At the r2SCAN+D3(BJ)-ATM level, SrSeO4 (Cmcm) shows an enthalpy of formation of -1.87 eV per atom. Experimentally, SrSeO4 (P21/c) has a formation enthalpy of -1152.7 kJ/mol (single crystal, 298.15 K, derived via ionic enthalpies, possible systematic error, solution calorimetry and solubility).

According to DFT (r2SCAN), orthorhombic Fe5MnSn2 (Amm2) (remark: doubtful: it includes the strain energy of another functional's geometry) has an enthalpy of formation of 0.09 eV per atom.

According to DFT (r2SCAN), trigonal NZr3 (P-31c) has an enthalpy of formation of -1.04 eV per atom.

According to DFT-PBEsol, tetragonal AgBaMg2Zn (I4mm) has an enthalpy of formation of -0.18 eV per atom.

At the hybrid DFT (HSE06) level, trigonal RhRu4 (P-3m1) (remark: doubtful: it includes the strain energy of another functional's geometry) shows an enthalpy of formation of 0.01 eV per atom.

At the HSE06+D3(BJ) level, a free-standing 2D crystal of trigonal Fe2Te (P-3m1) (1-layer) (remark: doubtful: it includes the strain energy of another functional's geometry) shows an enthalpy of formation of 0.06 eV per atom.

According to DFT-PBEsol, La3Rh2InGa2 (Amm2) has an enthalpy of formation of -0.64 eV per atom.

At the DFT (r2SCAN) level, OsAlO4 (P21/c) shows an enthalpy of formation of -1.98 eV per atom.

According to GAM, monoclinic FeMn4Ni5 (C2/m) (remark: doubtful: it includes the strain energy of another functional's geometry) has an enthalpy of formation of -0.15 eV per atom.

According to DFT-PBEsol, monoclinic FeNi2Pt (Pm) has an enthalpy of formation of -0.13 eV per atom.

At the OFR2 level, tetragonal Au4Pt (I4/m) (remark: doubtful: it includes the strain energy of another functional's geometry) shows an enthalpy of formation of 0.02 eV per atom.

At the rMS-RPBEl level, orthorhombic BrCs2I3Sn (Immm) (remark: doubtful: it includes the strain energy of another functional's geometry) shows an enthalpy of formation of -1.21 eV per atom.

According to DFT-PBEsol, Pd2Au4In5Sn3 (P1) has an enthalpy of formation of -0.27 eV per atom.

At the rMS-RPBEl level, tetragonal Cr2LaP2 (I4/mmm) (remark: doubtful: it includes the strain energy of another functional's geometry) shows an enthalpy of formation of -0.72 eV per atom.

According to rVV10, ScAl3Se4Te2 (C2) (remark: doubtful: it includes the strain energy of another functional's geometry) has an enthalpy of formation of -0.71 eV per atom.

According to r2SCAN+D3(BJ), CuAgC8N6 (Cm) (remark: doubtful: it relaxed to a cell whose proportions differ from the given one's by over 8%) has an enthalpy of formation of 0.40 eV per atom.

At the SevenNet-0 (machine-learned potential) level, orthorhombic Co5Ir3Mo8 (Fmm2) shows an enthalpy of formation of -0.13 eV per atom.

At the DFT (r2SCAN) level, In3Ga3PSb5 (Cm) shows an enthalpy of formation of -0.25 eV per atom.

According to DFT (LDA), orthorhombic ScTaO4 (scandium tantalate) (Pmn21) (remark: doubtful: it includes the strain energy of another functional's geometry) has an enthalpy of formation of -3.40 eV per atom.

At the DFT-PBEsol level, monoclinic BaP3 (C2/m) shows an enthalpy of formation of -0.72 eV per atom.

At the r2SCAN+D3(BJ)-ATM level, tetragonal AlNbTiW (P4mm) shows an enthalpy of formation of -0.25 eV per atom.

At the DFT (r2SCAN) level, orthorhombic CdCs4F8Fe (Cmmm) shows an enthalpy of formation of -2.77 eV per atom.

According to vdW-DF2, monoclinic Cd8SSeTe6 (Pm) (remark: doubtful: it includes the strain energy of another functional's geometry) has an enthalpy of formation of -0.40 eV per atom.

According to PET-OMAD-S (machine-learned potential), Ti3V2C5 (C2/m) has an enthalpy of formation of -0.79 eV per atom.

According to DFT (LDA), orthorhombic AgBr3ClRb2 (Amm2) has an enthalpy of formation of -1.44 eV per atom.

At the DFT (LDA) level, trigonal Ba2InZn6 (P-3m1) shows an enthalpy of formation of -0.13 eV per atom.

According to DFT-PBEsol, monoclinic Cu8PtTi2 (C2/m) has an enthalpy of formation of -0.08 eV per atom.

At the DFT (r2SCAN) level, MnFe3Ni3 (R3m) shows an enthalpy of formation of 0.07 eV per atom.

According to DFT (r2SCAN), Ti5TaCo4 (P4/mmm) has an enthalpy of formation of -0.33 eV per atom.

At the DFT-PBEsol level, monoclinic AlB2GaInSb5 (Cm) shows an enthalpy of formation of 0.22 eV per atom.

According to DFT (LDA), tetragonal IrNbSr (P4/nmm) (remark: doubtful: it includes the strain energy of another functional's geometry) has an enthalpy of formation of -0.27 eV per atom.

At the DFT (r2SCAN) level, Sr3Zn2Sn2 (Immm) shows an enthalpy of formation of -0.60 eV per atom.